First-principles data

| formula | case | theory | remark | indium-115 quadrupolar coupling C_Q [MHz] |
|---|---|---|---|---|
| amorphous InGaZnO4 of low density (4.75 g/cm³) | In atom (bonded to 5 O at 2.05 to 2.26 Å), defect-free, quenched sample 1 | HSE06 on r²SCAN geometries | such values missed their lab check, which had only other elements; a learned potential made the glass | 410 |